Calculated properties

- Ba2CoAs2O8 (P-1, #2): r2SCAN+U single-crystal elastic constant C45 -3.2 GPa, single-crystal elastic constant C46 -0.1 GPa, single-crystal elastic constant C56 6.1 GPa
- RhBi2CaO6 (P2_1/c, #14): r²SCAN single-crystal elastic constant C46 2.9 GPa
- monoclinic germanium monoarsenide (C2/m, #12): r2SCAN+rVV10 single-crystal elastic constant C44 23.6 GPa, single-crystal elastic constant C55 20.6 GPa, single-crystal elastic constant C66 36.4 GPa, single-crystal elastic constant C15 16.3 GPa, single-crystal elastic constant C25 8.7 GPa, single-crystal elastic constant C35 18.2 GPa
- BAsO3 (P21/c): r2SCAN+rVV10 single-crystal elastic constant C44 45.3 GPa, single-crystal elastic constant C55 21.0 GPa, single-crystal elastic constant C66 14.4 GPa, single-crystal elastic constant C15 -1.7 GPa, single-crystal elastic constant C25 -3.4 GPa, single-crystal elastic constant C35 -9.9 GPa
- C26H32N4O8Zn (P-1): r2SCAN+rVV10 single-crystal elastic constant C11 30.6 GPa, single-crystal elastic constant C12 10.6 GPa, single-crystal elastic constant C13 17.1 GPa, single-crystal elastic constant C22 59.4 GPa, single-crystal elastic constant C23 14.7 GPa, single-crystal elastic constant C33 18.5 GPa
- Rh3W2B5 (Imm2, #44): r²SCAN single-crystal elastic constant C44 160 GPa, single-crystal elastic constant C55 146 GPa, single-crystal elastic constant C66 162 GPa
- ThCN (C2/m, #12): r²SCAN single-crystal elastic constant C11 219 GPa, single-crystal elastic constant C12 112 GPa, single-crystal elastic constant C13 82.8 GPa, single-crystal elastic constant C22 215 GPa, single-crystal elastic constant C23 56.5 GPa, single-crystal elastic constant C33 147 GPa
- InSeO3F (P-1, #2): r²SCAN single-crystal elastic constant C11 155 GPa, single-crystal elastic constant C12 -0.8 GPa, single-crystal elastic constant C13 12.9 GPa, single-crystal elastic constant C22 99.6 GPa, single-crystal elastic constant C23 22.4 GPa, single-crystal elastic constant C33 127 GPa
- C6H20FeN14O8 (P-1, #2): r2SCAN+rVV10 single-crystal elastic constant C24 0.8 GPa, single-crystal elastic constant C25 1.0 GPa, single-crystal elastic constant C26 -2.4 GPa, single-crystal elastic constant C34 13.5 GPa, single-crystal elastic constant C35 1.2 GPa, single-crystal elastic constant C36 3.0 GPa
- AgBaTeCl (P4/nmm, #129): r2SCAN+rVV10 single-crystal elastic constant C11 70.5 GPa, single-crystal elastic constant C12 24.7 GPa, single-crystal elastic constant C13 30.1 GPa, single-crystal elastic constant C33 45.8 GPa, single-crystal elastic constant C44 11.4 GPa, single-crystal elastic constant C66 16.7 GPa
- Zr2Se (Pnnm, #58): r²SCAN single-crystal elastic constant C11 214 GPa, single-crystal elastic constant C12 62.8 GPa, single-crystal elastic constant C13 94.1 GPa, single-crystal elastic constant C22 192 GPa, single-crystal elastic constant C23 112 GPa, single-crystal elastic constant C33 186 GPa
- K2Ca(SO4)2·H2O (P21/m): r²SCAN single-crystal elastic constant C46 0.2 GPa